Q: What does PBEsol+D3 give for Au3BiH3La3PSb in R3?
A: The excess enthalpy over a mechanical mixture of R3 La3Au3Bi2SbH3 and R3 La3Au3SbP2H3 is -2.774 meV per atom.